1. otherwise H-passivated Si(001)-(2×1) surface, band of the antisymmetric deformation of SiH3 bonded to Si (2 modes per cell) at the reacting site after the step Si2H6(g) → Si2H5* + H* (at the two atoms of one dimer (bare Si and bare Si)), A_cell = 2.4 nm²: r²SCAN+rVV10 (remark: not checked against measurements; this method's intensities are noisy on Si and Ge, and weak ones by twofold or more; the product may have lower forms) IR intensity per cell from the dynamic dipole normal to the surface 37 km/mol